Computed values

[r²SCAN] InGaZnO4 (amorphous, quench rate = 3 K/ps), O atom (bonded to 2 In, 1 Ga and 1 Zn; 3.90 Å from the defect) at an O vacancy (charge 0; the missing O was bonded to 2 Ga and 1 Zn; nearest metals Ga at 1.4 Å, Zn at 1.4 Å, Ga at 2.1 Å, Zn at 3.5 Å and Zn at 3.6 Å) (remark: not checked against measurements; a learned potential made the glass; with the core hole its sign may differ): initial-state contribution to the O 1s binding energy shift from the average over O atoms in the defect-free film = 0.17 eV, initial-state oxygen 1s core-electron binding energy minus that of the same atom without the defect = 0.02 eV